First-principles data

Formula, Space group, Case, Method, Result
In3ScO6, #146, -, DFT-PBE, mean atomic volume 13.0 Å³ per atom
ZnHgSSe, #160, -, MACE-MPA-0 (machine-learned potential), K0 52 GPa
MoTaN, #129, "(100) slab, 7.7-Å-thick slab", DFT (r2SCAN), work function φ 3.94 eV
Pd2SrAs2, #123, "indium replacing palladium (In_{Pd}), 25% In doping", r2SCAN+D3(BJ)-ATM, density of states within about 0.4 eV of the Fermi energy 0.331 states/eV per atom